DFT results

## BaTa₂O₆ in P3̄1m, (101̄1) facet, 10.7 Å thick
GAM results
E_vac − E_CBM: 2.55 eV

## SrO2 in Cmcm, (100) surface, 7.7 Å film
HSE06 hybrid DFT results
⟨dNN⟩: 1.801 Å
z_max − z_min of the slab's atomic positions: 6.436 Å
shortest interatomic distance: 1.475 Å

## InSnAu4Sb2Bi4 in Pm
vdW-DF3-opt2 results
electronic DOS in a window of about ±0.4 eV centered on the Fermi energy: 0.379 states/eV per atom

## La₂SeF₂Cl₂ in R3̄m, 2D slab, 2 monolayers
DFT-LDA results
electron band mass: 0.74 m₀

## Ti₆Rh₇Al₁₆ in Fm3̄m, Rh-site Au (site 1 of 2), 1 out of 7
r2SCAN meta-GGA results
electronic DOS in a window of about ±0.4 eV centered on the Fermi energy: 0.397 states/eV per atom

## Ti6InBi in Pm-3, neutral Bi vacancy, 32-atom cell, from the pure elements
DFT (PBEsol) results
energy of formation: 3.72 eV

## Ti₂MoGe₂Si₄, (001)-oriented film, about 13 Å thick, orientation given in the ordered crystal's axes, with tin in place of the outermost silicon
HSEsol results
remark: doubtful
vacuum work function: 3.66 eV

## CaY₂Te₃ in P3̄m1, neutral Te on the Ca site, pure-element reservoirs, 24-atom supercell
HSE06 hybrid DFT results
remark: doubtful: it includes the strain energy of another functional's geometry
energy of formation: 2.27 eV